DFT results

crystal  symmetry  system  method  result  measured
orthorhombic InCdScO4  Imma, #74  -  DFT (PBE)  mh* (harmonic average over directions) 2.349 m0  -
monoclinic GaAlIn3As5  Cm, #8  uniaxial strain ∥ [010]: -0.5%  HSE06@PBE  calculated band gap Eg 0.84 eV  -
orthorhombic SiO2 (silica)  Ima2, #46  (001) in-plane biaxial strain of +2%, no out-of-plane cell relaxation  WC  calculated band gap Eg 6.41 eV  unstrained SiO2 (quartz, P3121): band gap 9.0 eV (approximate)
monoclinic WTa3C4  C2/m, #12  (001) biaxial strain, ε = +3%  DFT (PBEsol)  calculated band gap Eg 0.00 eV  -